A thin (001)-oriented layer of AuIn (about 13 Å thick, with Ag for the outermost In) was studied in HSE06, where its work function Φ equals 4.25 eV.

NaLi7 (Im-3m) was studied in r²SCAN, where its bulk modulus B_0 equals 12 GPa.

Br_Se in TaW₃S₆Se₂ (Pmm2) (1 in 4) was studied in r2SCAN+rVV10 (remark: doubtful: it includes the strain energy of another functional's geometry), where its substitutional energy equals -0.29 eV.

Within HSE06+D3, La₂SeF₂Cl₂ (R3̄m) is found to have a lattice constant a of 4.183 Å, a unit cell dimension c of 31.70 Å, a mass per unit volume of 4.829 g/cm3, an average nearest-neighbor distance of 2.681 Å and an average layer-to-layer distance of 10.57 Å.

Within SevenNet-l3i5 (machine-learned potential), neutral V_Ta in TaCo₇ (Fm3̄m) (32-atom cell, Ta-rich) is found to have an E_f of 0.99 eV.

Within optPBE-vdW, MgHgI₂ (R3̄m) is found to have a hole effective mass m_h* harmonically averaged over directions of 1.458 m_e.

Within GGA-PBEsol, neutral V_Pb (next to 2 S and 2 Se) in PbCd₃S₃Se (Cm) (32-atom cell) is found to have a mean outward relaxation of the nearest neighbours around the defect of -0.348 Å and a largest displacement of a host atom of 0.670 Å.

Within HISS, the (110) surface of SrCa3Zn2 (P4mm) (10.5 Å film) (remark: doubtful) is found to have a DOS near E_F (about ±0.2 eV) of 0.784 states/eV per atom.

The (100) surface plane of Pt₂GeSn (Pmmn) (11.9 Å film) was studied in BLYP (remark: doubtful: it includes the strain energy of another functional's geometry), where its surface formation energy equals 0.51 J m⁻².

Within r²SCAN, neutral V_C (site 1 of 6) in Nb₃WSi₂C₆ (P3m1) (36-atom cell) is found to have a DOS near E_F (about ±0.4 eV) of 0.438 states/eV per atom.

When In (I4/mmm) is measured, the band gap is 0 eV (a metal, no gap). bct indium was studied in WC, where its computed band gap E_g equals 0.00 eV.

CsRb3Cd2Sn2 (Pm) was studied in rMS-RPBEl (remark: doubtful: it includes the strain energy of another functional's geometry), where its heat of formation equals -0.18 eV/atom.

The (110) surface of Fr2TlAlF6 (Fm-3m) (12.9 Å film) was studied in HISS, where its ionisation energy equals 7.94 eV.

Within revPBE0, S_O (site 1 of 2) in MgMn₂SnO₆ (R3) (1 in 24) (remark: doubtful: the cells may be in different spin or electronic states, so their differences needn't come from the stated change) is found to have a computed width of the largest electronic gap close to E_F of 2.511 eV and a computed gap between the highest occupied and lowest unoccupied levels of 2.511 eV.

Within r²SCAN, the (100) surface plane of CuTa₂O₆ (copper(II) tantalate) (P1̄) (10.9 Å film) (remark: not the ground state) is found to have a surface formation energy of 0.92 J m⁻².

Within r²SCAN, PtSi₄P₄ (P1) is found to have a computed gap between the highest occupied and lowest unoccupied levels of 0.098 eV and a computed width of the largest electronic gap close to E_F of 0.201 eV.

Within r²SCAN, the (110) surface plane of Sr₃In₄Ge₂ (C2/m) (12.9 Å film) is found to have a DOS near E_F (about ±0.2 eV) of 0.226 states/eV per atom.

Within PBEsol+DMFT, the (101̄0) surface plane of MnGe (manganese monogermanide) (P6/mmm) (7.2 Å film) is found to have a largest screened d-shell local moment in the paramagnetic phase of 2.485 μ_B and a maximum short-time (τ = 0) d-shell moment of 2.951 μ_B.

Within r²SCAN, Cu₄Zr₂TeS₅ (Cm) is found to have a mass per unit volume of 4.994 g/cm3, an average nearest-neighbor distance of 2.321 Å, a lattice constant a of 18.99 Å, a unit-cell parameter b of 3.824 Å, a unit cell dimension c of 6.705 Å and an angle between the a and c axes of the conventional cell of 98.35 deg.

In the lab, Al (fcc, Fm-3m) shows a mean surface energy of 1.085 J/m² (polycrystal). The (001) surface plane of Al (aluminum) (P4₁32) (8.7 Å film) was studied in mBEEF (remark: doubtful: it includes the strain energy of another functional's geometry), where its surface formation energy equals 0.92 J m⁻².

Within GGA-PBEsol, the (100) surface plane of Ta₂Si (ditantalum silicide) (I4/mcm) (6.1 Å film) is found to have a surface formation energy of 3.52 J m⁻².

Within HSE06, a thin (001)-oriented layer of NbRhPt₃ (about 8 Å thick ({110} on the underlying tetragonal axes)) is found to have a computed band gap E_g of 0.00 eV.

Within r2SCAN+SOC, neutral V_Cu in MgAuCu₂ (P4/mmm) (32-atom cell) is found to have a DOS near E_F (about ±0.4 eV) of 0.304 states/eV per atom.

Pd substituting for Ir in RuIr2Si2 (P-3m1) (1 in 12) was studied in BEEF-vdW, where its DOS near E_F (about ±0.4 eV) equals 0.525 states/eV per atom.

Neutral V_Br (site 3 of 3) in Li₂TlMnBr₆ (P1̄) (30-atom cell) was studied in r2SCAN+rVV10, where its total spin moment per cell equals 13 μ_B and its maximum local spin moment equals 4.408 μ_B.

Within GGA-PBEsol, the (100) surface plane of ZrTiSi (P4/nmm) (3.8 Å film) is found to have a surface formation energy of 2.31 J m⁻².

Within GGA-PBEsol, Zr4AlAs (P4/mcc) is found to have a bulk modulus B_0 of 120 GPa.

Within vdW-DF2, a free-standing 2D crystal of Cu₂MoCl₆ (R3) (1 layer) is found to have a computed band gap E_g of 0.00 eV.

CsAg₂Br₂Cl (Ama2) was studied in r²SCAN, where its mass per unit volume equals 4.503 g/cm3, its average nearest-neighbor distance equals 2.815 Å, its lattice constant a equals 5.793 Å, its unit-cell parameter b equals 13.54 Å, its unit cell dimension c equals 10.23 Å and its Br–neighbour distance averaged over the 2 closest atoms equals 2.738 Å.

A neutral Si vacancy (site 1 of 3) in Ca2Cu4Si3P (P4mm) (30-atom cell, from the pure elements) was studied in GGA-PBEsol, where its E_f equals 2.10 eV.

A (001) film of SrZn (about 12 Å thick, with Si for the outermost Zn) was studied in optPBE-vdW (remark: doubtful: the cells may differ in a second way, such as a distortion that only some of them made, so their differences needn't come from the stated change), where its work function Φ equals 2.55 eV.

SrMg₂Ag₄ (I4/mmm) was studied in r2SCAN+D4, where its DOS near E_F (about ±0.4 eV) equals 0.349 states/eV per atom.